Calculated properties

DFT (PBE) gives tungsten mononitride (P63mc, hexagonal) (starting from the wurtzite structure) (remark: doubtful: it includes the strain energy of another functional's geometry) an energy relative to the P63mc structure of 118.6 meV/atom. DFT (PBEsol) gives HgZnSe2 (P3m1, trigonal) (strained +4.5% in shear between [11-20] and [1-100]) a lowest optical phonon at the zone centre (negative if imaginary) of 28.74 cm⁻¹.